DFT results

| compound | system | functional | remark | result |
|---|---|---|---|---|
| gaseous HfF | name: hafnium monofluoride | ωB97M-V without VV10//ωB97X-D3(BJ) | - | net dipole moment 1.87 D |
| gaseous SiCl(OMe)3 | - | PBE0-D3(BJ) | - | magnitude of the dipole moment 0.05 D; HOMO energy level -8.55 eV; theoretical HOMO-LUMO separation 8.39 eV; E<sub>ZPVE</sub> 344.1 kJ mol⁻¹; standard molar entropy at 298 K 444 J/(mol K); wavenumber of the strongest IR-active mode in the harmonic approximation 1157 cm⁻¹ |
| an isolated pair of neutral He and F atoms | lowest electronic state found, positive if the F end is positive | scalar-relativistic r²SCAN | - | dipole moment with the atoms 0.6 Å apart 2.83 D; dipole moment with the atoms 0.7 Å apart 2.31 D; dipole moment with the atoms 0.8 Å apart 1.05 D; dipole moment with the atoms 0.9 Å apart -0.18 D; dipole moment with the atoms 1 Å apart -0.69 D; dipole moment with the atoms 1.1 Å apart -0.80 D |
| neutral Zn atom interacting with a neutral Tl atom in vacuum | lowest-energy state found, μ > 0 for Tl(δ+) polarity | scalar-relativistic r²SCAN | - | dipole moment with the atoms 0.35 Å apart -0.05 D; dipole moment with the atoms 0.4 Å apart -2.61 D; dipole moment with the atoms 0.45 Å apart -4.30 D; dipole moment with the atoms 0.5 Å apart -4.74 D; dipole moment with the atoms 0.6 Å apart -3.36 D; dipole moment with the atoms 0.7 Å apart -2.31 D |
| neutral Co atom interacting with a neutral Ge atom in vacuum | lowest-energy state found, μ > 0 for Ge(δ+) polarity | scalar-relativistic r²SCAN | - | dipole moment with the atoms 0.25 Å apart -2.41 D; dipole moment with the atoms 0.3 Å apart -0.69 D; dipole moment with the atoms 0.35 Å apart 0.36 D; dipole moment with the atoms 0.4 Å apart 0.70 D; dipole moment with the atoms 0.45 Å apart 0.90 D; dipole moment with the atoms 0.5 Å apart 1.07 D |
| gaseous MeNO2 | name: nitromethane | ωB97M-V without VV10//ωB97X-D3(BJ) | - | net dipole moment 3.62 D; isotropic static electronic polarizability 4.78 Å^3 |
| gaseous Ge(iPr-fmd)2 | iPr-fmd: N,N'-diisopropylformamidinato | PBE0-D3(BJ) | - | magnitude of the dipole moment 2.14 D; HOMO energy level -5.75 eV; theoretical HOMO-LUMO separation 5.49 eV; E<sub>ZPVE</sub> 1137.2 kJ mol⁻¹; standard molar entropy at 298 K 691 J/(mol K); wavenumber of the strongest IR-active mode in the harmonic approximation 1670 cm⁻¹ |
| gaseous Ta(CH3N(CH3)NH)F4 | - | ωB97X-D3(BJ) | - | net dipole moment 6.47 D |
| gaseous Co(tmeda)Cl2 | tmeda: tetramethylethylenediamine | ωB97X-D3(BJ) | - | net dipole moment 8.75 D |
| gaseous Rh(OMe) | name: methoxorhodium | ωB97M-V without VV10//ωB97X-D3(BJ) | - | net dipole moment 3.10 D |
| gaseous InHCl2 | - | PBE0-D3(BJ) | - | magnitude of the dipole moment 2.55 D; HOMO energy level -8.94 eV; theoretical HOMO-LUMO separation 6.95 eV; E<sub>ZPVE</sub> 21.4 kJ mol⁻¹; standard molar entropy at 298 K 312 J/(mol K); wavenumber of the strongest IR-active mode in the harmonic approximation 360 cm⁻¹ |
| neutral B atom interacting with a neutral Xe atom in vacuum | lowest-energy state found, μ > 0 for Xe(δ+) polarity | scalar-relativistic r²SCAN | - | dipole moment with the atoms 1 Å apart 0.51 D; dipole moment with the atoms 1.1 Å apart 0.80 D; dipole moment with the atoms 1.2 Å apart 1.22 D; dipole moment with the atoms 1.3 Å apart 1.68 D; dipole moment with the atoms 1.4 Å apart 2.10 D; dipole moment with the atoms 1.5 Å apart 2.46 D |
| gaseous MoSCl3 | name: trichlorosulfidomolybdenum | ωB97M-V without VV10//ωB97X-D3(BJ) | - | net dipole moment 1.11 D |
| gaseous [V(NHMe)4]2 | - | PBE0-D3(BJ) | a ground state's spin is unsure | magnitude of the dipole moment 0.17 D; HOMO energy level -5.55 eV; theoretical HOMO-LUMO separation 4.50 eV; E<sub>ZPVE</sub> 1144.7 kJ mol⁻¹; standard molar entropy at 298 K 763 J/(mol K); wavenumber of the strongest IR-active mode in the harmonic approximation 2990 cm⁻¹ |
| an isolated pair of neutral Li and Ru atoms | lowest electronic state found, positive if the Ru end is positive | scalar-relativistic r²SCAN | - | dipole moment with the atoms 0.8 Å apart 2.69 D; dipole moment with the atoms 0.9 Å apart 2.42 D; dipole moment with the atoms 1 Å apart 2.06 D; dipole moment with the atoms 1.1 Å apart 1.64 D; dipole moment with the atoms 1.2 Å apart 1.21 D; dipole moment with the atoms 1.3 Å apart 0.68 D |
| gaseous SiH2Ph | name: dihydrido(phenyl)silicon | ωB97M-V without VV10//ωB97X-D3(BJ) | - | net dipole moment 1.02 D |
| neutral F atom interacting with a neutral Y atom in vacuum | lowest-energy state found, μ > 0 for Y(δ+) polarity | scalar-relativistic r²SCAN | - | dipole moment with the atoms 1.6 Å apart -0.17 D |
| gaseous PtClF5 | - | ωB97X-D3(BJ) | - | net dipole moment 4.29 D |
| gaseous InMe2(SMe) | - | PBE0-D3(BJ) | - | magnitude of the dipole moment 2.19 D; HOMO energy level -6.49 eV; theoretical HOMO-LUMO separation 5.56 eV; E<sub>ZPVE</sub> 287.5 kJ mol⁻¹; standard molar entropy at 298 K 427 J/(mol K); wavenumber of the strongest IR-active mode in the harmonic approximation 741 cm⁻¹ |
| neutral Be atom interacting with a neutral Hf atom in vacuum | lowest-energy state found, μ > 0 for Hf(δ+) polarity | scalar-relativistic r²SCAN | - | dipole moment with the atoms 1.6 Å apart 2.56 D; dipole moment with the atoms 1.8 Å apart 2.01 D; dipole moment with the atoms 2 Å apart 1.30 D; dipole moment with the atoms 2.2 Å apart 1.33 D |
| gaseous Ga(iPr)3 | - | PBE0-D3(BJ) | - | magnitude of the dipole moment 0.34 D; HOMO energy level -6.44 eV; theoretical HOMO-LUMO separation 5.68 eV; E<sub>ZPVE</sub> 730.8 kJ mol⁻¹; standard molar entropy at 298 K 516 J/(mol K); wavenumber of the strongest IR-active mode in the harmonic approximation 3010 cm⁻¹ |
| gaseous MnOF2 | name: difluorooxomanganese | ωB97M-V without VV10//ωB97X-D3(BJ) | - | net dipole moment 0.09 D |
| gaseous TiCl3(NCO) | - | PBE0-D3(BJ) | - | magnitude of the dipole moment 0.08 D; HOMO energy level -9.38 eV; theoretical HOMO-LUMO separation 5.73 eV; E<sub>ZPVE</sub> 47.0 kJ mol⁻¹; standard molar entropy at 298 K 398 J/(mol K); wavenumber of the strongest IR-active mode in the harmonic approximation 2347 cm⁻¹ |
| gaseous InCl3(OH2) | name: aquatrichloroindium | ωB97M-V without VV10//ωB97X-D3(BJ) | - | net dipole moment 4.11 D |
| gaseous Rh(C2H4)(SiH3)2(acac) | acac: acetylacetonate | ωB97X-D3(BJ) | - | net dipole moment 3.49 D |
| gaseous ReF2 | name: rhenium difluoride | ωB97M-V without VV10//ωB97X-D3(BJ) | - | net dipole moment 0.00 D |
| gaseous CH3CHNCH3 | - | PBE0-D3(BJ) | - | molecular dipole 1.49 D; HOMO energy level -7.21 eV; theoretical HOMO/LUMO gap, ΔE(H-L) 7.12 eV; zero-point energy, E<sub>ZPE</sub> 252.8 kJ mol⁻¹; standard molar entropy at 298 K 294 J/(mol K) |
| gaseous GeH2(PMe3) | - | PBE0-D3(BJ) | - | magnitude of the dipole moment 5.22 D; HOMO energy level -5.64 eV; theoretical HOMO-LUMO separation 5.15 eV; E<sub>ZPVE</sub> 335.4 kJ mol⁻¹; standard molar entropy at 298 K 396 J/(mol K); wavenumber of the strongest IR-active mode in the harmonic approximation 1863 cm⁻¹ |
| gaseous Hf(tBu)(OMe)3 | name: (tert-butyl)trimethoxohafnium | ωB97M-V without VV10//ωB97X-D3(BJ) | - | net dipole moment 1.89 D |
| neutral F atom interacting with a neutral Sc atom in vacuum | lowest-energy state found, μ > 0 for Sc(δ+) polarity | scalar-relativistic r²SCAN | - | dipole moment with the atoms 0.125 Å apart 4.95 D; dipole moment with the atoms 0.15 Å apart 4.71 D; dipole moment with the atoms 0.2 Å apart 4.28 D; dipole moment with the atoms 0.25 Å apart 3.36 D; dipole moment with the atoms 0.3 Å apart 1.44 D; dipole moment with the atoms 0.35 Å apart -0.68 D |
| gaseous SiMe(NMe2)2 | name: bis(dimethylamido)(methyl)silicon | ωB97M-V without VV10//ωB97X-D3(BJ) | - | net dipole moment 0.94 D |
| gaseous SiMe(OEt)2 | name: diethoxo(methyl)silicon | ωB97M-V without VV10//ωB97X-D3(BJ) | - | net dipole moment 1.51 D |